compound & case & functional & remark & result \\
\hline
(001) face of silicon (2×1 structure, rest of the surface covered with H) & band of the Ge-Cl stretch of Cl bonded to Ge (one mode per cell) at the reacting site before the step Cl* + H* → HCl(g) (with one atom from each of two neighbouring top atoms that aren't dimerised (GeH-Cl and GeH-H); each site atom also has an outer H), simulation cell of 2.4 nm² & r²SCAN+rVV10 & - & harmonic wavenumber 382 cm-1; harmonic wavenumber with D in place of H 381 cm-1 \\
hydroxylated α-cristobalite SiO$_{2}$(101) (single silanols, 4.9 OH/nm²) & band of the Si-O stretch of OH bonded to Si (mixed with the bend of OH bonded to Si; one mode per cell) at the reacting site after the step Hf-O-H* + SiH3(NiPr2) → Hf-O-SiH3* + HNiPr2 (earlier: HfCl4 binds at O-H and loses Cl as HCl, then H2O replaces the grafted group's Cl with OH, releasing HCl (three times)), simulation cell of 1.6 nm² & r²SCAN+rVV10 & such values missed their lab check in r2SCAN+rVV10; the product may have lower forms & harmonic wavenumber 924 cm-1 \\